Computed values

At the rev-vdW-DF2 level, the (001) surface of Ti3Rh (space group Cmcm) (13.1 Å film) shows a density of states within about 0.2 eV of the Fermi level of 1.218 states/eV per atom. According to DFT-PBEsol, the (100) surface of HoCo2Si2 (space group I4/mmm) (3.8 Å film) has a magnetic moment of 0.72 μB/atom. According to DFT-r2SCAN, the CuMoO4-III(010) surface (9.7 Å film) (remark: not the ground state) has a surface energy of 0.87 J/m2. At the PET-OMat-S (machine-learned potential) level, Ni3Cu2Al3 (space group P-1) shows a formation energy of -0.40 eV/atom. According to DFT-HSE06, Te substituting for Se in CsHSe (space group R3m) (1 in 16) has a calculated widest gap near the Fermi level of 3.599 eV and a calculated gap between filled and empty levels of 3.599 eV. According to r²SCAN+SOC, the Sc5ZrRh4(110) surface (space group P4/mmm) (6.8 Å film) (remark: doubtful: it includes the strain energy of another functional's geometry) has a surface energy of 1.64 J/m2. At the mTASK level, Ca3Cu2O4Br2 (space group I4/mmm) shows a density of states within about 0.4 eV of the Fermi level of 0.123 states/eV per atom. At the DFT-PBEsol level, Pt5Zn2Al (space group Pbam) shows a lowest optical phonon at the zone centre (negative if imaginary) of 39.79 cm⁻¹. According to DFT-r2SCAN, a C-for-N substitution (C_N) in Ti3InN (space group Pm-3m) (1 in 8) has a lattice constant a of 4.187 Å, a mean distance from the doped site to its 6 nearest neighbours of 2.107 Å and a change in volume per atom of 0.441 %. According to DFT-HSE06, GaI2 (space group C2) (remark: doubtful) has a lattice constant b of 8.738 Å. According to OFR2, HgIn2PbCl4 (space group C2/m) has a calculated widest gap near the Fermi level of 1.272 eV and a calculated gap between filled and empty levels of 1.272 eV. According to vdW-DF2, Sn substituting for Al in Zr5AlSb3 (space group P63/mcm) (1 in 4) (remark: doubtful: it includes the strain energy of another functional's geometry) has a substitution energy of 0.83 eV.